Computed values

* reaction Ru(Me-amd)2(CO)2* → Ru(CH3NC(CH3)NCH2)(Me-amd)(CO)2* + H* on Ru(0001) precovered with 10.1 H per nm², 1.59 nm² cell, Me-amd: N,N'-dimethylacetamidinate: r2SCAN+rVV10//rev-vdW-DF2 (remark: the same calculation in rev-vdW-DF2 missed its lab check on clean surfaces' barriers; a stray imaginary mode, so a lower structure may lie near; the search may have missed a lower arrangement of the layer) forward activation barrier from the adsorbed reactant 0.66 eV, E_TS − E(gas-phase reactant) -3.72 eV